First-principles data

crystal; system; method; remark; result
a (100) superlattice of rutile TiO2 and ZrO2; 5 and 1 cation planes in turn, stress-free, space group P2, the ideal rutile cell's axes; PBEsol on r²SCAN+rVV10 geometries; "not checked against measurements; the rutile cell can't hold a distortion that may lower it"; "mean Z*_aa(Ti) 6.00 e; bb component of the Born effective charge tensor averaged over Ti sites 6.25 e; mean cc component of the Born effective charge tensor of Ti 7.40 e; mean Z*_aa(Zr) 7.00 e; bb component of the Born effective charge tensor averaged over Zr sites 5.89 e; mean cc component of the Born effective charge tensor of Zr 6.38 e"
rutile-type TiO₂–HfO₂ superlattice with (100) interfaces; 3 and 3 cation planes in turn, stress-free, space group P2, the ideal rutile cell's axes; PBEsol on r²SCAN+rVV10 geometries; not checked against measurements; "mean Z*_aa(Ti) 4.96 e; bb component of the Born effective charge tensor averaged over Ti sites 6.03 e; mean cc component of the Born effective charge tensor of Ti 6.24 e; mean Z*_aa(Hf) 6.36 e; bb component of the Born effective charge tensor averaged over Hf sites 5.48 e; mean cc component of the Born effective charge tensor of Hf 6.22 e"
Ca-substituted perovskite BaTiO₃ (5 Ca on Ba sites per 8 formula units); one quasi-random cell, stress-free, space group Pmm2, pseudocubic axes a ≤ b ≤ c; PBEsol on r²SCAN+rVV10 geometries; not checked against measurements; "mean Z*_aa(Ti) 6.70 e; bb component of the Born effective charge tensor averaged over Ti sites 6.74 e; mean cc component of the Born effective charge tensor of Ti 5.35 e; mean Z*_aa(O) -3.10 e; bb component of the Born effective charge tensor averaged over O sites -3.12 e; mean cc component of the Born effective charge tensor of O -2.69 e"
perovskite SrTiO₃/CaZrO₃ (111) superlattice; 3 and 1 cation planes in turn, stress-free, space group R3, pseudocubic axes a ≤ b ≤ c; PBEsol on r²SCAN+rVV10 geometries; not checked against measurements; "mean Z*_aa(Ti) 6.53 e; bb component of the Born effective charge tensor averaged over Ti sites 6.53 e; mean cc component of the Born effective charge tensor of Ti 6.54 e; mean Z*_aa(Zr) 6.47 e; bb component of the Born effective charge tensor averaged over Zr sites 6.47 e; mean cc component of the Born effective charge tensor of Zr 6.48 e"